{"compound": "MAX-phase Mo2GaC", "system": "+2.4% biaxial strain parallel to (0001), zero out-of-plane strain", "method": "LDA", "density of states within about 0.2 eV of the Fermi level [states/eV per atom]": 0.614}